Computed values

r2SCAN gives CaRuIn4 (Cmcm) a mean Bader basin volume (Ca) of 15.1 Å³, a mean Bader basin volume (Ru) of 23.1 Å³ and a mean Bader basin volume (In) of 25.6 Å³.

r2SCAN+rVV10 gives ordered K1.5Li0.5NpS3 (C2/m) a mean Bader basin volume (K) of 20.8 Å³, a mean Bader basin volume (Li) of 4.3 Å³, a mean Bader basin volume (Np) of 19.2 Å³ and a mean Bader basin volume (S) of 33.3 Å³.

r2SCAN gives Ru3CrTi4 (P4/mmm) a mean Bader basin volume (Ti) of 9.6 Å³, a mean Bader basin volume (Cr) of 16.9 Å³ and a mean Bader basin volume (Ru) of 20.0 Å³.

r2SCAN+rVV10 predicts that Bi3Se4 (R-3m) has a mean Bader basin volume (Bi) of 25.9 Å³ and a mean Bader basin volume (Se) of 31.4 Å³.